Calculated properties

GeSiO4 [Cmmm], uniaxial strain ∥ [001]: -1.2% by rigid-ion Morse (force field) => volume per atom 9 Å^3/atom
CoNiB2 [P2_1/m] by MACE-MPA-0 (machine-learned potential) (remark: without LO-TO splitting) => highest phonon wavenumber at q = 0 (without LO–TO splitting) 692 cm-1
KNbSe3 [R3m], at 4.5 GPa by DFT (r2SCAN) => volume per atom 25 Å^3/atom
ZrHfN2 [P4/nmm] by PET-MAD-S 1.6 (machine-learned potential) => lowest q = 0 optical phonon frequency ν_opt (minus sign if imaginary) 92.16 cm-1
Al3As2Sb [P3m1] by DFT (LDA) (remark: without LO-TO splitting) => highest phonon wavenumber at q = 0 (without LO–TO splitting) 375 cm-1
BiSbTe3, atomically thin sheet by DFT (LDA) => electron affinity χ 4.6 eV
Sc2InAlN4 [C2/m], +2.4% uniaxial strain along [100] by PET-OMat-S (machine-learned potential) (remark: without LO-TO splitting) => highest phonon wavenumber at q = 0 (without LO–TO splitting) 626 cm-1
Fe2O3 [R-3c], ε_biax = -1.5% in the (0001) plane by DFT-PBEsol (remark: doubtful) => energy relative to the unstrained structure 4.098 meV per atom
W3Ti2HfN6 [P3m1] by DFT (LDA) => formation enthalpy -1.5 eV atom⁻¹
GaTe, atomically thin sheet, using the GaSe cell parameters by DFT (LDA) => electron affinity χ 3.8 eV
Mg3SSe2 [P3m1], -1.5% uniaxial strain along [11-20], other dimensions held by rev-vdW-DF2 => theoretical smallest valence-to-conduction band gap at the same k-point 2.519 eV
Bi2Cu3 [P-3m1] by PET-OMAD-S (machine-learned potential) => volume per atom 20 Å^3/atom